DFT results

compound; space group; case; functional; remark; total formation energy of the relaxed residual defects [eV]
AlAs; F-43m; recoiling As atom, bonded to 4 Al, 144-atom cell at 0 K, kicked along [-0.2 -1 -0.57], 29° from pointing at a bonded neighbour, on a line that passes 1.2 Å from the Al atom 2.1 Å ahead, one trajectory after a recoil of 29.7 eV; RPBE on r²SCAN geometries; not checked against measurements; 9.97
BN; F-43m; recoiling N atom, bonded to 4 B, 184-atom cell at 0 K, kicked along [-0.2 -1 -0.57], 29° from pointing at a bonded neighbour, on a line that passes 0.8 Å from the B atom 1.4 Å ahead, one trajectory after a recoil of 35.7 eV; PBEsol on r²SCAN geometries; not checked against measurements; 13.94